First-principles data

According to r2SCAN+U, Cr1 O7 P2 (space group P2₁) has a ΔHf of -2.30 eV per atom.
According to r2SCAN, BaAgZnO3 (space group Pmm2) has a ΔHf of -1.60 eV per atom.
At the r2SCAN level, Ca1 Ga1 N5 Sc2 Zr1 (space group P3m1) shows a ΔHf of -1.63 eV per atom.
At the r2SCAN level, Li6Ca14P6SI14 (space group P-3) shows a ΔHf of -1.62 eV per atom.
According to r2SCAN, NbFeSn4 (space group P4/nbm) has a ΔHf of 0.09 eV per atom.
According to r2SCAN+U, Co2 Cu2 Na4 O5 (space group P4₂/mnm) has a ΔHf of -1.06 eV per atom.
At the r2SCAN+U level, Hf1 O5 V2 (space group P2₁/c) shows a ΔHf of -2.99 eV per atom.
According to r2SCAN, Mo2 N4 V1 (space group Pnnm) has a ΔHf of -0.77 eV per atom.
At the r2SCAN+rVV10 level, Cr1 Pd1 Se3 (space group P3) shows a ΔHf of -0.56 eV per atom.
At the r2SCAN level, SrAgGeNbO6 (space group R3) shows a ΔHf of -2.27 eV per atom.
At the r2SCAN level, TiMo3Sn2 (space group P-3m1) shows a ΔHf of 0.14 eV per atom.
At the r2SCAN+rVV10 level, Hf1 O4 Sn2 (space group P4₂/mbc) shows a ΔHf of -2.40 eV per atom.
According to r2SCAN, WMn6Al (space group Pmmm) has a ΔHf of 0.01 eV per atom.
According to r2SCAN, Mo1 Ti3 (space group Immm) has a ΔHf of -0.05 eV per atom.
According to HSE06, Hf2 N2 Te1 (space group Cmc2₁) has a ΔHf of -1.34 eV per atom.
At the r2SCAN+rVV10 level, Ge2 Te1 (space group Cmcm) shows a ΔHf of 0.01 eV per atom.
According to r2SCAN, Cd2 Mg4 Pb3 (space group Immm) has a ΔHf of -0.06 eV per atom.
At the r2SCAN+rVV10 level, Pt2 Se1 (space group R-3m) shows a ΔHf of 0.00 eV per atom.
At the r2SCAN+rVV10 level, Mg5Te4S (space group P21) shows a ΔHf of -1.14 eV per atom.
According to r2SCAN, Al1 B1 Ga1 N3 (space group Pmm2) has a ΔHf of -0.97 eV per atom.
At the r2SCAN level, Ca1 O4 Ti2 (space group I4₁22) shows a ΔHf of -3.15 eV per atom.
At the HSE06 level, N1 Se4 Sr1 V3 (space group Pmmn) shows a ΔHf of -1.39 eV per atom.
According to r2SCAN+rVV10, Ir1 N2 O7 (space group P4₁) has a ΔHf of -0.37 eV per atom.
According to r2SCAN, Se4 Sr2 Zr1 (space group P2₁/c) has a ΔHf of -1.96 eV per atom.
At the r2SCAN level, Al2 B1 N3 (space group P2₁) shows a ΔHf of -1.44 eV per atom.
At the r2SCAN-L level, Ge1 Hf3 Pd4 (space group Im-3m) shows a ΔHf of -0.40 eV per atom.
According to r2SCAN, LiNiB6 (space group Cmce) (no spin) has a ΔHf of 0.02 eV per atom.
At the r2SCAN+rVV10 level, Cd2TeSe (space group R3m) shows a ΔHf of -0.60 eV per atom.
At the HSE06 level, Al2 Mo4 O9 (space group P-3c1) shows a ΔHf of -2.17 eV per atom.
According to r2SCAN+rVV10, Sb1 Te2 (space group P-3) (nonmagnetic calculation) has a ΔHf of -0.07 eV per atom.
At the r2SCAN+rVV10 level, SnO2(N2O4) (space group Pca21) shows a ΔHf of -0.73 eV per atom.
At the r2SCAN+rVV10 level, Mg₂(CH₂O₂N)(BO₃) (space group Ama2) shows a ΔHf of -1.93 eV per atom.